Q: What does r2SCAN+rVV10 give for Pca2₁ ZrO2 with 3.12% Mg on cation sites, compensated by vacancies on 1.56% of O sites ((001) film at +3% biaxial strain, one quasi-random Zr31MgO63 cell, lowest unconstrained path found for polarization reversal in 32 formula units) (remark: not checked against measurements; the path passes a structure below both polar states; its saddle is one of uniform reversal)?
A: The energy barrier to polarisation reversal, ΔEb is 9.0 meV per formula unit.

Task: estimate the HSE06 on r2SCAN+rVV10 geometries result for wurtzite GaN doped with 16.7% Gd on the cation sites ((0001) film at 0% biaxial strain, one quasi-random Ga40Gd8N48 cell, uniform polarization reversal through the layered hexagonal structure) (remark: not checked against measurements).
Answer: energy barrier to polarisation reversal, ΔEb 458.5 meV per formula unit

Q: What does DFT (LDA) give for Y,F-codoped polar orthorhombic ZrO2 (Pca2₁) with Y on 6.25% of cation sites and F on 3.12% of anion sites (stress-free, one quasi-random Zr30Y2O62F2 cell, lowest unconstrained path found for polarization reversal in 32 formula units) (remark: not checked against measurements; its saddle is one of uniform reversal)?
A: The energy barrier to polarisation reversal, ΔEb is 35.9 meV per formula unit.

Q: What does DFT-PBEsol give for polar orthorhombic (Pca21) HfO2 with Ni on 6.25% of the cation sites and compensating vacancies on 3.12% of the O sites (stress-free, one quasi-random Hf30Ni2O62 cell, lowest unconstrained path found for polarization reversal in 32 formula units) (remark: not checked against measurements; a structure wasn't relaxed in its final electronic state; an electronic state is unsure)?
A: The energy barrier to polarisation reversal, ΔEb is 29.1 meV per formula unit.

Q: What does HSE06 on r2SCAN+rVV10 geometries give for polar orthorhombic (Pca21) HfO2 with uncompensated vacancies on 4.69% of the O sites (stress-free, Hf32O61 cell, uniform polarization reversal with oxygen crossing the cation planes, through Pbcm) (remark: not checked against measurements)?
A: The energy barrier to polarisation reversal, ΔEb is 168.4 meV per formula unit.

Task: estimate the DFT (LDA) result for Pca2₁ HfO2 ((011) film at +1% biaxial strain, uniform polarization reversal through the tetragonal structure) (remark: not checked against measurements; the tetragonal structure is no minimum here, so the path may pass by others).
Answer: energy barrier to polarisation reversal, ΔEb 86.0 meV per formula unit and Ps along c (ΔP/2) 54.7 μC cm⁻²

Q: What does r2SCAN+rVV10 give for Pca2₁ HfO2 with 6.25% Sm on cation sites, compensated by vacancies on 1.56% of O sites (stress-free, one quasi-random Hf30Sm2O63 cell, uniform polarization reversal with the polar and spacer layers swapping roles) (remark: not checked against measurements; another path to the same state is lower)?
A: The energy barrier to polarisation reversal, ΔEb is 90.5 meV per formula unit.

Q: What does DFT (LDA) give for wurtzite Al0.83Sc0.17N with La on 8.33% of the cation sites (stress-free, one quasi-random Al36Sc8La4N48 cell, lowest unconstrained path found for polarization reversal in 48 formula units) (remark: not checked against measurements)?
A: The energy barrier to polarisation reversal, ΔEb is 59.6 meV per formula unit.

Task: estimate the r2SCAN+rVV10 result for La,Ge-codoped polar orthorhombic (Pca2_1) ZrO2 with La on 6.25% and Ge on 3.12% of the cation sites and compensating vacancies on 1.56% of the O sites (stress-free, one quasi-random Zr29La2GeO63 cell, uniform polarization reversal with the polar and spacer layers swapping roles) (remark: not checked against measurements; includes an atom's hop to another site).
Answer: energy barrier to polarisation reversal, ΔEb 26.2 meV per formula unit, energy offset of the reversed-polarization state from the starting state, without dopant migration 20.3 meV per formula unit and Ps along c (ΔP/2) 41.3 μC cm⁻²

Task: estimate the DFT-r2SCAN result for Pca2₁ ZrO2 with 6.25% Y on cation sites, compensated by vacancies on 1.56% of O sites ((111) film at -2% biaxial strain, one quasi-random Zr30Y2O63 cell, uniform polarization reversal with oxygen crossing the cation planes, through Pbcm) (remark: not checked against measurements).
Answer: energy barrier to polarisation reversal, ΔEb 132.0 meV per formula unit, energy offset of the reversed-polarization state from the starting state, without dopant migration 7.6 meV per formula unit and Ps along c (ΔP/2) 67.0 μC cm⁻²

Q: What does DFT-r2SCAN give for wurtzite Al0.83Sc0.17N doped with 16.7% Lu on the cation sites (stress-free, one quasi-random Al32Sc8Lu8N48 cell, lowest unconstrained path found for polarization reversal in 48 formula units) (remark: not checked against measurements)?
A: The energy barrier to polarisation reversal, ΔEb is 56.6 meV per formula unit.

Task: estimate the DFT-PBEsol result for wurtzite GaN with Sc on 50% of the cation sites ((0001) film at -3% biaxial strain, one quasi-random Ga24Sc24N48 cell, lowest unconstrained path found for polarization reversal in 48 formula units) (remark: not checked against measurements).
Answer: energy barrier to polarisation reversal, ΔEb 75.5 meV per formula unit